Simulation summary

Calculations on gold diffusing by the vacancy mechanism in cubic RuSi (ruthenium silicide) [Pm3̄m] (on the Si sublattice, in a pair with one Si vacancy) with r²SCAN (remark: not checked against measurements; may not be converged with the cell's size) yield a solute–vacancy binding energy (positive = attractive) of -0.15 eV.
With RPBE on r²SCAN geometries, we obtain for titanium diffusing by the vacancy mechanism in hexagonal VN (vanadium nitride) [P6̄m2] (on the V sublattice, in a pair with one V vacancy) (remark: not checked against measurements) a solute–vacancy binding energy (positive = attractive) of 0.33 eV.
Calculations on Nb migration by the vacancy mechanism in V2AlC [P63/mmc] (on Al's site, paired with a vacancy of Al) with r²SCAN (remark: not checked against measurements) yield a solute–vacancy binding energy (positive = attractive) of 0.00 eV.
Calculations on Mn migration by the vacancy mechanism in NbB2 [P6/mmm] (on Nb's site, paired with a vacancy of Nb) with PBEsol on r²SCAN geometries (remark: not checked against measurements) yield a solute–vacancy binding energy (positive = attractive) of -0.01 eV.
Calculations on calcium diffusing by the vacancy mechanism in hexagonal Ti₃SiC₂ [P6₃/mmc] (on the Si sublattice, in a pair with one Si vacancy) with optB86b-vdW on r²SCAN geometries (remark: not checked against measurements) yield a solute–vacancy binding energy (positive = attractive) of -0.08 eV.
Calculations on beryllium diffusing by the vacancy mechanism in hexagonal ZrB₂ (zirconium boride) [P6/mmm] (on the Zr sublattice, in a pair with one Zr vacancy) with RPBE on r²SCAN geometries (remark: not checked against measurements; may not be converged with the cell's size) yield a solute–vacancy binding energy (positive = attractive) of 0.14 eV.
With PBEsol on r²SCAN geometries, we obtain for rhodium diffusing by the vacancy mechanism in hexagonal MoC (molybdenum carbide) [P6̄m2] (on the Mo sublattice, in a pair with one Mo vacancy) (remark: not checked against measurements) a solute–vacancy binding energy (positive = attractive) of 0.48 eV.
With optB86b-vdW on r²SCAN geometries, we obtain for La migration by the vacancy mechanism in Nb4N3 [I4/mmm] (on Nb's site, paired with a vacancy of Nb) (remark: not checked against measurements) a solute–vacancy binding energy (positive = attractive) of 0.15 eV.
With optB86b-vdW on r²SCAN geometries, we obtain for sodium diffusing by the vacancy mechanism in cubic TiC (titanium carbide) [Fm3̄m] (on the Ti sublattice, in a pair with one Ti vacancy) (remark: not checked against measurements) a solute–vacancy binding energy (positive = attractive) of 2.24 eV.
Calculations on indium diffusing by the vacancy mechanism in orthorhombic RhSi (rhodium silicide) [Pnma] (Si-substitutional, in a pair with V_Si, axes chosen so that c > a > b) with optB86b-vdW on r²SCAN geometries (remark: not checked against measurements) yield a solute–vacancy binding energy (positive = attractive) of 0.35 eV.